Calculated properties

| Crystal | Space group | Method | Remark | Result |
|---|---|---|---|---|
| VAs2O6 | P1 | r²SCAN+U | - | largest atomic moment 1.48 μB; magnetisation 0.21 T |
| ScSn2Bi3 | Pbam | r²SCAN+rVV10 | - | largest atomic moment 0.21 μB; magnetisation 0.00 T; size of the spin polarisation at Fermi level 1 % |
| SrCaFeNbO6 | C2/c | r²SCANh | - | largest atomic moment 3.94 μB; magnetisation 0.00 T; lead of parallel spins over the best other order -148 meV per magnetic atom |
| MoMn3AlAs4 | Pm | r²SCAN+rVV10 | the magnetic order is undecided | largest atomic moment 4.17 μB; magnetisation 0.74 T; size of the spin polarisation at Fermi level 11 %; lead of parallel spins over the best other order -1 meV per magnetic atom |